Calculated properties

reaction Rh(cod)* + O* → Rh(cyclo[CH2CH2CHCHCH2CHCHCH])* + OH* on Rh(111), cod: 1,5-cyclooctadiene / harmonic transition-state theory on r²SCAN+rVV10//rev-vdW-DF2 (remark: the same calculation in rev-vdW-DF2 missed its lab check on barriers; the slab's lower magnetic state isn't used) / base-10 logarithm of the per-site forward rate constant in s⁻¹ at 200 °C and unit coverages -0.3 / base-10 logarithm of the per-site forward rate constant in s⁻¹ at 300 °C and unit coverages 2.0 / base-10 logarithm of the per-site forward rate constant in s⁻¹ at 400 °C and unit coverages 3.7 / common logarithm of the rate constant of the back reaction in s⁻¹ per site, at 300 °C and unit coverages 4.8
the reaction SiFN(CH3)2* → SiN(CH3)2* + F* on Si-terminated IrSi(011) (axes b < a < c) / harmonic transition-state theory on optB88-vdW//rev-vdW-DF2 (remark: the same calculation in rev-vdW-DF2 missed its lab check on barriers) / log10 k$_{fwd}$ (s⁻¹) at 200 °C 4.5 / log10 k$_{fwd}$ (s⁻¹) at 300 °C 6.2 / log10 k$_{fwd}$ (s⁻¹) at 400 °C 7.3 / common logarithm of the rate constant of the back reaction in s⁻¹ per site, at 300 °C and unit coverages 9.1
SiIN(CH$_{3}$)$_{2}$* → N(CH$_{3}$)$_{2}$* + SiI* on Si-terminated Mo$_{3}$Si(110) / harmonic transition-state theory on r²SCAN+rVV10//rev-vdW-DF2 (remark: the same calculation in rev-vdW-DF2 missed its lab check on barriers) / log10 k$_{fwd}$ (s⁻¹) at 200 °C 7.2 / log10 k$_{fwd}$ (s⁻¹) at 300 °C 8.3 / log10 k$_{fwd}$ (s⁻¹) at 400 °C 9.2 / common logarithm of the rate constant of the back reaction in s⁻¹ per site, at 300 °C and unit coverages 10.2
reaction Ir(MeCp)(chd)* → Ir(chd)* + (MeCp)* on Ir(111) precovered with 5.0 O per nm², 1.61 nm² cell, chd: 1,3-cyclohexadiene / harmonic transition-state theory on optB88-vdW//rev-vdW-DF2 (remark: the same calculation in rev-vdW-DF2 missed its lab check on clean surfaces' barriers; the barrier may be too high, as the path starts above the reactants' lowest state; DFT didn't follow the whole path; may be too fast, as any rise to the separated fragments isn't counted) / log10 k$_{fwd}$ (s⁻¹) at 200 °C 5.7 / log10 k$_{fwd}$ (s⁻¹) at 300 °C 7.1 / log10 k$_{fwd}$ (s⁻¹) at 400 °C 8.0
reaction of Ru(acac)2* with H* to form Ru(acac)* and Hacac* on the Ru(10-15) surface, Hacac: acetylacetone (enol), acac: acetylacetonate / harmonic transition-state theory on optB88-vdW//rev-vdW-DF2 (remark: the same calculation in rev-vdW-DF2 missed its lab check on barriers; close to its periodic image, so may depend on the cell's size) / base-10 logarithm of the per-site forward rate constant in s⁻¹ at 200 °C and unit coverages -0.1 / base-10 logarithm of the per-site forward rate constant in s⁻¹ at 300 °C and unit coverages 2.4 / base-10 logarithm of the per-site forward rate constant in s⁻¹ at 400 °C and unit coverages 4.2 / common logarithm of the rate constant of the back reaction in s⁻¹ per site, at 300 °C and unit coverages 4.3
H atom transfer from adsorbed CH$_{4}$ to the Si-terminated (112) surface of tetragonal WSi$_{2}$, leaving CH$_{3}$* / harmonic transition-state theory on RPBE//rev-vdW-DF2 / log10 k$_{fwd}$ (s⁻¹) at 200 °C -5.1 / log10 k$_{fwd}$ (s⁻¹) at 300 °C -2.5 / log10 k$_{fwd}$ (s⁻¹) at 400 °C -0.6 / common logarithm of the rate constant of the back reaction in s⁻¹ per site, at 300 °C and unit coverages -6.9 / log10 of the reactive uptake coefficient per gas-surface collision at T = 300 °C -15.6
step MoF$_{5}$* + B* → MoF$_{4}$* + BF* on Mo(110) with a preadsorbed B coverage of 23.2 nm⁻², A = 1.12 nm² / harmonic transition-state theory on r²SCAN+rVV10//rev-vdW-DF2 (remark: the same calculation in rev-vdW-DF2 missed its lab check on clean surfaces' barriers; a ligand has nearly left the adsorbed molecule; the barrier may be too high, as the path starts above the reactants' lowest state; only an estimate, as no saddle converged) / base-10 logarithm of the per-site forward rate constant in s⁻¹ at 200 °C and unit coverages -5.0 / base-10 logarithm of the per-site forward rate constant in s⁻¹ at 300 °C and unit coverages -1.8 / base-10 logarithm of the per-site forward rate constant in s⁻¹ at 400 °C and unit coverages 0.4
the reaction CH3C(CH2)CH2* → CH3C(CH)CH2* + H* on Al/Sc-terminated Al3Sc(111) / harmonic transition-state theory on optB88-vdW//rev-vdW-DF2 (remark: the same calculation in rev-vdW-DF2 missed its lab check on barriers) / log10 k$_{fwd}$ (s⁻¹) at 200 °C 4.4 / log10 k$_{fwd}$ (s⁻¹) at 300 °C 5.8 / log10 k$_{fwd}$ (s⁻¹) at 400 °C 6.8 / common logarithm of the rate constant of the back reaction in s⁻¹ per site, at 300 °C and unit coverages 2.8
splitting of CCCC* into CCC* and C* on Al-terminated θ-CuAl$_{2}$(001) / harmonic transition-state theory on optB88-vdW//rev-vdW-DF2 (remark: the same calculation in rev-vdW-DF2 missed its lab check on barriers; a much lower path may exist) / log10 k$_{fwd}$ (s⁻¹) at 200 °C -0.8 / log10 k$_{fwd}$ (s⁻¹) at 300 °C 1.6 / log10 k$_{fwd}$ (s⁻¹) at 400 °C 3.3
loss of the CH$_{3}$CH(CH$_{2}$)CH$_{3}$ ligand from Al(CH$_{3}$CH(CH$_{2}$)CH$_{3}$)(CH$_{3}$O)* to form Al(CH$_{3}$O)* and CH$_{3}$CH(CH$_{2}$)CH$_{3}$* on the Al-terminated (110) surface of Al$_{3}$Ta / harmonic transition-state theory on optB88-vdW//rev-vdW-DF2 (remark: the same calculation in rev-vdW-DF2 missed its lab check on barriers; no saddle, and the path may rise further) / log10 k$_{fwd}$ (s⁻¹) at 200 °C 1.8 / log10 k$_{fwd}$ (s⁻¹) at 300 °C 3.8 / log10 k$_{fwd}$ (s⁻¹) at 400 °C 5.3 / common logarithm of the rate constant of the back reaction in s⁻¹ per site, at 300 °C and unit coverages 11.5
reaction Ti(N(CH3)2)2Cl2* + H* → Ti(N(CH3)2)2Cl* + HCl* on Si-terminated C54-TiSi2(111) / harmonic transition-state theory on rev-vdW-DF2 (remark: this method missed its lab check on barriers) / base-10 logarithm of the per-site forward rate constant in s⁻¹ at 200 °C and unit coverages -6.1 / base-10 logarithm of the per-site forward rate constant in s⁻¹ at 300 °C and unit coverages -2.6 / base-10 logarithm of the per-site forward rate constant in s⁻¹ at 400 °C and unit coverages -0.2 / common logarithm of the rate constant of the back reaction in s⁻¹ per site, at 300 °C and unit coverages 8.2
SiFN(CH$_{3}$)$_{2}$* → N(CH$_{3}$)$_{2}$* + SiF* on Si-terminated TaSi$_{2}$(10-12) / harmonic transition-state theory on rev-vdW-DF2 (remark: this method missed its lab check on barriers) / log10 k$_{fwd}$ (s⁻¹) at 200 °C 9.4 / log10 k$_{fwd}$ (s⁻¹) at 300 °C 10.1 / log10 k$_{fwd}$ (s⁻¹) at 400 °C 10.6 / common logarithm of the rate constant of the back reaction in s⁻¹ per site, at 300 °C and unit coverages 8.4
O transfer from adsorbed MoO$_{2}$ to the Mo/Si-terminated tetragonal MoSi$_{2}$(110) surface to give MoO* and O* / harmonic transition-state theory on r²SCAN+rVV10//rev-vdW-DF2 (remark: the same calculation in rev-vdW-DF2 missed its lab check on barriers) / log10 k$_{fwd}$ (s⁻¹) at 200 °C -3.2 / log10 k$_{fwd}$ (s⁻¹) at 300 °C -0.5 / log10 k$_{fwd}$ (s⁻¹) at 400 °C 1.5 / common logarithm of the rate constant of the back reaction in s⁻¹ per site, at 300 °C and unit coverages 7.6
the reaction CH3C(CH)CH* → CH3C(C)CH* + H* on N-terminated ε-TaN(10-11) / harmonic transition-state theory on rev-vdW-DF2 (remark: this method missed its lab check on barriers; the barrier may be far too high, as the path may not begin at the reactant's lowest pose) / log10 k$_{fwd}$ (s⁻¹) at 200 °C 3.9 / log10 k$_{fwd}$ (s⁻¹) at 300 °C 5.4 / log10 k$_{fwd}$ (s⁻¹) at 400 °C 6.5 / common logarithm of the rate constant of the back reaction in s⁻¹ per site, at 300 °C and unit coverages 3.6
SiCl$_{2}$CH$_{3}$* decomposition to CH$_{3}$* + SiCl$_{2}$* on an Si-terminated MnP-type RhSi(011) slab with axes labelled so that b < a < c / harmonic transition-state theory on rev-vdW-DF2 (remark: this method missed its lab check on barriers) / log10 k$_{fwd}$ (s⁻¹) at 200 °C 3.2 / log10 k$_{fwd}$ (s⁻¹) at 300 °C 4.8 / log10 k$_{fwd}$ (s⁻¹) at 400 °C 6.0 / common logarithm of the rate constant of the back reaction in s⁻¹ per site, at 300 °C and unit coverages 0.2
surface reaction CH$_{3}$CCH$_{2}$_ads → CH$_{2}$CCH$_{2}$_ads + H_ads on single-crystal Co(0001) / harmonic transition-state theory on RPBE//rev-vdW-DF2 / log10 k$_{fwd}$ (s⁻¹) at 200 °C 6.6 / log10 k$_{fwd}$ (s⁻¹) at 300 °C 7.7 / log10 k$_{fwd}$ (s⁻¹) at 400 °C 8.5
surface reaction CH$_{3}$CH$_{2}$CH$_{2}$C_ads → CH$_{3}$CH$_{2}$CHC_ads + H_ads on single-crystal W(110) / harmonic transition-state theory on rev-vdW-DF2 (remark: this method missed its lab check on barriers) / log10 k$_{fwd}$ (s⁻¹) at 200 °C 9.6 / log10 k$_{fwd}$ (s⁻¹) at 300 °C 10.2 / log10 k$_{fwd}$ (s⁻¹) at 400 °C 10.6 / common logarithm of the rate constant of the back reaction in s⁻¹ per site, at 300 °C and unit coverages 7.7
reaction Ni(tmeda)Cl2* + H* → Ni(tmeda)Cl* + HCl* on Ni/Si-terminated NiSi(111), tmeda: tetramethylethylenediamine / harmonic transition-state theory on optB88-vdW//rev-vdW-DF2 (remark: the same calculation in rev-vdW-DF2 missed its lab check on barriers; only an estimate, as no saddle converged; further bonds break past the saddle) / base-10 logarithm of the per-site forward rate constant in s⁻¹ at 200 °C and unit coverages 1.0 / base-10 logarithm of the per-site forward rate constant in s⁻¹ at 300 °C and unit coverages 3.0 / base-10 logarithm of the per-site forward rate constant in s⁻¹ at 400 °C and unit coverages 4.5 / common logarithm of the rate constant of the back reaction in s⁻¹ per site, at 300 °C and unit coverages 2.7
AlHF$_{2}$(ads) → AlHF(ads) + F(ads) on IrAl(110) with mixed Al/Ir termination / harmonic transition-state theory on r²SCAN+rVV10//rev-vdW-DF2 (remark: the same calculation in rev-vdW-DF2 missed its lab check on barriers; a bond is so stretched that an adsorbate may be little more than its pieces; the saddle has no imaginary mode on a rigid slab) / log10 k$_{fwd}$ (s⁻¹) at 200 °C 0.9 / log10 k$_{fwd}$ (s⁻¹) at 300 °C 3.0 / log10 k$_{fwd}$ (s⁻¹) at 400 °C 4.5 / common logarithm of the rate constant of the back reaction in s⁻¹ per site, at 300 °C and unit coverages 11.8
dissociation of SiHI$_{2}$* into SiHI* and I* on the Si-terminated TiSi(210) surface (lattice parameters b < c < a) / harmonic transition-state theory on optB88-vdW//rev-vdW-DF2 (remark: the same calculation in rev-vdW-DF2 missed its lab check on barriers; a bond is so stretched that an adsorbate may be little more than its pieces; the path may not begin at the reactant's pose) / log10 k$_{fwd}$ (s⁻¹) at 200 °C 11.3 / log10 k$_{fwd}$ (s⁻¹) at 300 °C 11.6 / log10 k$_{fwd}$ (s⁻¹) at 400 °C 11.8
reaction iPr-amd* → CH3CH(CH2)NC(CH3)NCH(CH3)CH3* + H* on Co/Si-terminated CoSi(100), iPr-amd: N,N'-diisopropylacetamidinate / harmonic transition-state theory on optB88-vdW//rev-vdW-DF2 (remark: the same calculation in rev-vdW-DF2 missed its lab check on barriers) / log10 k$_{fwd}$ (s⁻¹) at 200 °C 6.3 / log10 k$_{fwd}$ (s⁻¹) at 300 °C 7.3 / log10 k$_{fwd}$ (s⁻¹) at 400 °C 8.0 / common logarithm of the rate constant of the back reaction in s⁻¹ per site, at 300 °C and unit coverages 7.7
elementary step CH$_{2}$C(CH)CH* → CH$_{2}$C(C)CH* + H* on the Ru/Si-terminated (110) surface of RuSi in the CsCl structure type / harmonic transition-state theory on RPBE//rev-vdW-DF2 / log10 k$_{fwd}$ (s⁻¹) at 200 °C 7.4 / log10 k$_{fwd}$ (s⁻¹) at 300 °C 8.3 / log10 k$_{fwd}$ (s⁻¹) at 400 °C 9.1 / common logarithm of the rate constant of the back reaction in s⁻¹ per site, at 300 °C and unit coverages 10.5